- CuPt-ordered In0.5Ga0.5Sb (R3m, no. 160), ε_biax = -0.75% in the (0001) plane: DFT-PBEsol a-axis length 4.433 Å, c lattice constant 22.04 Å, density ρ 5.685 g cm⁻³, nearest-neighbor distance averaged over all atoms 2.687 Å, min. In–1NN distance 2.767 Å, longest In–neighbour distance in the first coordination sphere 2.816 Å